First-principles data

compound; system; theory; clamped-ion piezoelectric constant e33 [C/m²]; internal-strain part of the piezoelectric constant e33 [C/m²]; clamped-ion elastic constant C33 [GPa]
In-doped wurtzite AlN with In on 25% of cation sites; stress-free, one quasi-random Al36In12N48 cell, single domain; r2SCAN+rVV10; -0.55; 1.91; 435